Formula & Symmetry & Case & Method & Remark & Result \\
\hline
tetragonal zirconium silicate (ZrSiO$_{4}$) & I4$_{1}$/amd, #141 & antimony replacing zirconium, growth conditions chosen to minimise the dopant's formation energy, chemical potentials of -2.29 eV (Sb) and -9.29 eV (Zr) referenced to the elements & r2SCAN with HSE06 band edges & not checked against measurements & formation energy with Fermi level at valence band top (charge +1) -1.28 eV; formation energy with Fermi level at valence band top (charge -1) 5.11 eV; formation energy with Fermi level in mid gap 1.89 eV \\
ZB gallium arsenide & - & ruthenium replacing gallium, growth conditions chosen to minimise the dopant's formation energy, chemical potentials of -0.43 eV (Ru) and -0.45 eV (Ga) referenced to the elements & r2SCAN with HSE06 band edges & the defect may not keep this charge in a larger cell; not checked against measurements & formation energy with Fermi level at valence band top (charge -2) 5.19 eV \\
CaF2 & Fm-3m & interstitial W, in the growth that favours it most, with chemical potentials relative to the elements of 0 eV for W & r2SCAN with HSE06 band edges & a lower state may be missing; an unsure finite-size correction; not checked against measurements & formation energy with Fermi level at valence band top (charge +4) -11.04 eV; formation energy with Fermi level at valence band top (charge +3) -7.75 eV; formation energy with Fermi level at valence band top (charge +2) -3.30 eV; formation energy with Fermi level in mid gap 6.14 eV \\
alpha-beryllium oxide & - & silicon replacing oxygen, growth conditions chosen to minimise the dopant's formation energy, chemical potentials of 0 eV (Si) and -5.95 eV (O) referenced to the elements & r2SCAN with HSE06 band edges & not converged with the cell's size; an unsure finite-size correction; not checked against measurements & formation energy with Fermi level at valence band top (charge +6) -11.87 eV \\
B4C & Cm & Si on C's site, on the 2a site with 6 B neighbours at a mean 1.74 Å, in the growth that favours it most, with chemical potentials relative to the elements of -0.11 eV for Si and -0.55 eV for C & r2SCAN with HSE06 band edges & not checked against measurements & formation energy with Fermi level at valence band top (charge 0) 0.96 eV; formation energy with Fermi level at valence band top (charge -1) 4.81 eV; formation energy with Fermi level at valence band top (charge -2) 8.71 eV; formation energy with Fermi level in mid gap 0.96 eV \\
zinc-blende aluminum arsenide & F$\bar{4}$3m, #216 & interstitial molybdenum atom, best-case growth conditions for incorporation, μ_Mo = -0.12 eV with the elemental standard state as zero & r2SCAN with HSE06 band edges & a lower state may be missing; an unsure finite-size correction; not checked against measurements & formation energy with Fermi level at valence band top (charge +3) 1.63 eV \\
B-tantalum pentoxide & - & interstitial magnesium atom, best-case growth conditions for incorporation, μ_Mg = -2.29 eV with the elemental standard state as zero & r2SCAN with HSE06 band edges & a lower state may be missing; not checked against measurements & formation energy with Fermi level at valence band top (charge +2) -6.99 eV; formation energy with Fermi level in mid gap -2.25 eV \\
c-indium oxide & - & chlorine replacing oxygen, growth conditions chosen to minimise the dopant's formation energy, chemical potentials of -1.86 eV (Cl) and -3.01 eV (O) referenced to the elements & r2SCAN with HSE06 band edges & not converged with the cell's size; not checked against measurements & formation energy with Fermi level at valence band top (charge +1) -1.15 eV; formation energy with Fermi level in mid gap 0.16 eV \\